[r2SCAN+rVV10] AgIn3P2Se2 (P-4m2): Ag 4d orbital occupancy per atom = 9.8, centroid of the occupied Ag 4d PDOS (E_VBM = 0) = -3.25 eV, In 5s orbital occupancy per atom = 1.0, centroid of the occupied In 5s PDOS (E_VBM = 0) = -6.37 eV, In 5p orbital occupancy per atom = 1.6, P 3p orbital occupancy per atom = 3.9
[r2SCAN+rVV10] CsRb2Ge2Cl7 (C2/m): Ge 4p orbital occupancy per atom = 1.6, Cl 3p orbital occupancy per atom = 5.5, centroid of the occupied Cl 3p PDOS (E_VBM = 0) = -3.51 eV
[r2SCAN+rVV10] Ga2TeS2 (I41md): Ga 4s orbital occupancy per atom = 1.0, centroid of the occupied Ga 4s PDOS (E_VBM = 0) = -7.04 eV, Ga 4p orbital occupancy per atom = 1.7, Te 5s orbital occupancy per atom = 1.7, centroid of the occupied Te 5s PDOS (E_VBM = 0) = -10.02 eV, Te 5p orbital occupancy per atom = 4.3
[r2SCAN+rVV10] C6H2Cl2INO2 (Pnma): C 2p orbital occupancy per atom = 2.6, centroid of the occupied C 2p PDOS (E_VBM = 0) = -5.10 eV, H 1s orbital occupancy per atom = 0.6, centroid of the occupied H 1s PDOS (E_VBM = 0) = -5.98 eV, O 2p orbital occupancy per atom = 4.3, centroid of the occupied O 2p PDOS (E_VBM = 0) = -4.10 eV
[r²SCAN] La3Rh2Pt2Ge4 (Immm): Pt 5d orbital occupancy per atom = 8.9, DOS-weighted average of E − E_F over occupied Pt 5d states = -3.58 eV, Ge 4s orbital occupancy per atom = 1.3, DOS-weighted average of E − E_F over occupied Ge 4s states = -9.10 eV, Ge 4p orbital occupancy per atom = 2.8, DOS-weighted average of E − E_F over occupied Ge 4p states = -3.18 eV
[r²SCAN] RbTaWO6 (Ima2): Rb 4p orbital occupancy per atom = 6.0, centroid of the occupied Rb 4p PDOS (E_VBM = 0) = -8.85 eV, Ta 5d orbital occupancy per atom = 2.3, centroid of the occupied Ta 5d PDOS (E_VBM = 0) = -3.39 eV, W 5d orbital occupancy per atom = 3.0, centroid of the occupied W 5d PDOS (E_VBM = 0) = -4.16 eV
[r2SCAN+rVV10] C18H14ClF3O2 (P21): C 2p orbital occupancy per atom = 2.7, centroid of the occupied C 2p PDOS (E_VBM = 0) = -4.77 eV, H 1s orbital occupancy per atom = 0.7, centroid of the occupied H 1s PDOS (E_VBM = 0) = -5.23 eV, O 2p orbital occupancy per atom = 4.5, centroid of the occupied O 2p PDOS (E_VBM = 0) = -4.47 eV
[r²SCAN] Y6ZnGe2S14 (P3): S 3p orbital occupancy per atom = 4.7, centroid of the occupied S 3p PDOS (E_VBM = 0) = -2.21 eV